Simulation summary

formula  symmetry  method  result
rhombohedral MnTl3K3Br8  R-3m, No. 166  r²SCAN+U+rVV10  field gradient Vzz (Mn) -0.009 ×10²¹ V/m²; field gradient's asymmetry (Mn) 0.00; quadrupole coupling size (Mn) 0.068 MHz; highest NQR line (Mn) 0.021 MHz
orthorhombic InCuZr  Cmcm, No. 63  r2SCAN  field gradient Vzz (Zr) 1.67 ×10²¹ V/m²; field gradient's asymmetry (Zr) 0.66; quadrupole coupling size (Zr) 7.10 MHz; highest NQR line (Zr) 1.99 MHz; field gradient Vzz (Cu) -0.62 ×10²¹ V/m²; field gradient's asymmetry (Cu) 0.76
triclinic SrVP2O8  P-1, No. 2  r²SCAN+U  field gradient Vzz (Sr) 6.00 ×10²¹ V/m²; field gradient's asymmetry (Sr) 0.43; quadrupole coupling size (Sr) 44.3 MHz; highest NQR line (Sr) 7.26 MHz; field gradient Vzz (V) -8.08 ×10²¹ V/m²; field gradient's asymmetry (V) 0.54
cubic CuNaCs2F6  Fm-3m, No. 225  r2SCAN  field gradient Vzz (F) 13.6 ×10²¹ V/m²; field gradient's asymmetry (F) 0.00
rhombohedral Zn2Au4CuGe  R-3m, No. 166  r2SCAN  field gradient Vzz (Cu) -0.31 ×10²¹ V/m²; field gradient's asymmetry (Cu) 0.00; quadrupole coupling size (Cu) 1.63 MHz; highest NQR line (Cu) 0.814 MHz; field gradient Vzz (Zn) 2.37 ×10²¹ V/m²; field gradient's asymmetry (Zn) 0.00
monoclinic SnPtNi  P2_1/m, No. 11  r2SCAN  field gradient Vzz (Ni) 1.13 ×10²¹ V/m²; field gradient's asymmetry (Ni) 0.14; quadrupole coupling size (Ni) 4.42 MHz; highest NQR line (Ni) 2.22 MHz; field gradient Vzz (Sn) -7.25 ×10²¹ V/m²; field gradient's asymmetry (Sn) 0.40
triclinic CeNaCl4  P-1, No. 2  r²SCAN+U  field gradient Vzz (Na) -0.192 ×10²¹ V/m²; field gradient's asymmetry (Na) 0.80; quadrupole coupling size (Na) 0.482 MHz; highest NQR line (Na) 0.266 MHz
monoclinic MnSrK2Cl6  P2_1/c, No. 14  r²SCAN+U+rVV10  field gradient Vzz (K) -0.91 ×10²¹ V/m²; field gradient's asymmetry (K) 0.39; quadrupole coupling size (K) 1.32 MHz; highest NQR line (K) 0.677 MHz; field gradient Vzz (Sr) 0.58 ×10²¹ V/m²; field gradient's asymmetry (Sr) 0.80
tetragonal AlAu6Mg2  P4_2/mnm, No. 136  r2SCAN  field gradient Vzz (Mg) 0.16 ×10²¹ V/m²; field gradient's asymmetry (Mg) 0.88; quadrupole coupling size (Mg) 0.774 MHz; highest NQR line (Mg) 0.209 MHz; field gradient Vzz (Al) 0.99 ×10²¹ V/m²; field gradient's asymmetry (Al) 0.93
monoclinic Ga3ZnY3  C2/m, No. 12  r2SCAN  field gradient Vzz (Zn) 3.66 ×10²¹ V/m²; field gradient's asymmetry (Zn) 0.40; quadrupole coupling size (Zn) 10.8 MHz; highest NQR line (Zn) 3.14 MHz
orthorhombic GaNi2Co5  Amm2, No. 38  r2SCAN  field gradient Vzz (Ga) 0.91 ×10²¹ V/m²; field gradient's asymmetry (Ga) 0.04; quadrupole coupling size (Ga) 3.77 MHz; highest NQR line (Ga) 1.88 MHz
rhombohedral Nb3TiCa3N8  R-3m, No. 166  r2SCAN  field gradient Vzz (Ca) -3.46 ×10²¹ V/m²; field gradient's asymmetry (Ca) 0.09; quadrupole coupling size (Ca) 3.41 MHz; highest NQR line (Ca) 0.731 MHz; field gradient Vzz (Ti) -0.28 ×10²¹ V/m²; field gradient's asymmetry (Ti) 0.00
tetragonal Ni9FeHf2  P4/mmm, No. 123  r2SCAN  field gradient Vzz (Hf) 0.70 ×10²¹ V/m²; field gradient's asymmetry (Hf) 0.00; quadrupole coupling size (Hf) 56.9 MHz; highest NQR line (Hf) 12.2 MHz; field gradient Vzz (Fe) -0.77 ×10²¹ V/m²; field gradient's asymmetry (Fe) 0.00
tetragonal Au2CaSr4O8  I4/mmm, No. 139  r2SCAN  field gradient Vzz (Sr) 4.67 ×10²¹ V/m²; field gradient's asymmetry (Sr) 0.61; quadrupole coupling size (Sr) 34.4 MHz; highest NQR line (Sr) 5.57 MHz; field gradient Vzz (Ca) -0.65 ×10²¹ V/m²; field gradient's asymmetry (Ca) 0.00
orthorhombic AlY6S4  Cmcm, No. 63  r2SCAN  field gradient Vzz (Al) 1.08 ×10²¹ V/m²; field gradient's asymmetry (Al) 0.66; quadrupole coupling size (Al) 3.84 MHz; highest NQR line (Al) 1.08 MHz
trigonal TaCdSbO6  P-31c, No. 163  r2SCAN  field gradient Vzz (Sb) 2.89 ×10²¹ V/m²; field gradient's asymmetry (Sb) 0.00; quadrupole coupling size (Sb) 37.9 MHz; highest NQR line (Sb) 11.4 MHz; field gradient Vzz (O) 6.43 ×10²¹ V/m²; field gradient's asymmetry (O) 0.76
monoclinic V2NaO4  C2/c, No. 15  r²SCAN+U  field gradient Vzz (Na) -1.22 ×10²¹ V/m²; field gradient's asymmetry (Na) 0.41; quadrupole coupling size (Na) 3.06 MHz; highest NQR line (Na) 1.57 MHz; field gradient Vzz (V) 4.32 ×10²¹ V/m²; field gradient's asymmetry (V) 0.83
tetragonal Zn4Pd3Co  P4/mmm, No. 123  r2SCAN  field gradient Vzz (Co) -0.76 ×10²¹ V/m²; field gradient's asymmetry (Co) 0.00; quadrupole coupling size (Co) 7.71 MHz; highest NQR line (Co) 1.65 MHz
tetragonal GaAg3La4  P4/mmm, No. 123  r2SCAN  field gradient Vzz (Ga) -4.28 ×10²¹ V/m²; field gradient's asymmetry (Ga) 0.00; quadrupole coupling size (Ga) 17.7 MHz; highest NQR line (Ga) 8.85 MHz
tetragonal Ir5RuV4  P4/mmm, No. 123  r2SCAN  field gradient Vzz (Ru) -1.54 ×10²¹ V/m²; field gradient's asymmetry (Ru) 0.00; quadrupole coupling size (Ru) 17.2 MHz; highest NQR line (Ru) 5.15 MHz
trigonal ordered MoSe0.5S1.5  P3m1, No. 156  r²SCAN+rVV10  field gradient Vzz (Se) -10.4 ×10²¹ V/m²; field gradient's asymmetry (Se) 0.00
cubic TlNaFr2F6  Fm-3m, No. 225  r2SCAN  field gradient Vzz (Fr) 0.00 ×10²¹ V/m²; field gradient Vzz (Na) 0.00 ×10²¹ V/m²; field gradient Vzz (Tl) 0.00 ×10²¹ V/m²; field gradient Vzz (F) 10.1 ×10²¹ V/m²; field gradient's asymmetry (F) 0.00
orthorhombic Ga10NiSr3  Pmmm, No. 47  r2SCAN  field gradient Vzz (Ni) -1.73 ×10²¹ V/m²; field gradient's asymmetry (Ni) 0.04; quadrupole coupling size (Ni) 6.76 MHz; highest NQR line (Ni) 3.38 MHz
trigonal Zn2Au2AgMg  P-3m1, No. 164  r2SCAN  field gradient Vzz (Zn) 3.20 ×10²¹ V/m²; field gradient's asymmetry (Zn) 0.00; quadrupole coupling size (Zn) 9.45 MHz; highest NQR line (Zn) 2.83 MHz